{"formula": "Sc2Fe3Ga4", "sg": "#69", "xc": "phonons alone in PBEsol, with the spins held in order, at 300 K", "electron mean free path due to electron-phonon scattering at room temperature [nm]": 4.6, "resistivity due to electron-phonon scattering at room temperature [μΩ-cm]": 41.45}
{"formula": "La2Mn3Cu9P7", "sg": "#174", "xc": "phonons alone in PBEsol, with the spins held in order, at 300 K", "electron mean free path due to electron-phonon scattering at room temperature [nm]": 3.6, "resistivity due to electron-phonon scattering at room temperature [μΩ-cm]": 183.33}
{"formula": "FeCo2Ni3Pt3", "sg": "#44", "xc": "phonons alone in PBEsol, with the spins held in order, at 300 K", "electron mean free path due to electron-phonon scattering at room temperature [nm]": 38.3, "resistivity due to electron-phonon scattering at room temperature [μΩ-cm]": 4.30}
{"formula": "C15 PrFe2", "sg": "#227", "xc": "phonons alone in PBEsol, with the spins held in order, at 300 K", "remark": "relaxed again to a volume 8% smaller than its try's", "electron mean free path due to electron-phonon scattering at room temperature [nm]": 4.5, "resistivity due to electron-phonon scattering at room temperature [μΩ-cm]": 39.52}